DFT results

gaseous Fe(OH)(Me-amd)⁻, quartet, rearranged, anion of: (N,N'-dimethylacetamidinato)(hydroxo)iron / ωB97X-D3(BJ) / Fe-O distance 1.857 Å / shortest Fe-N distance 1.979 Å
gaseous Fe(OH)(Me-amd), name: (N,N'-dimethylacetamidinato)(hydroxo)iron / ωB97X-D3(BJ) / Fe-O distance 1.811 Å / shortest Fe-N distance (center to ligand) 2.046 Å / longest Fe-N distance (center to ligand) 2.055 Å / N-Fe-N angle 66 degrees / smallest N-Fe-O angle 142 degrees / largest N-Fe-O angle 152 degrees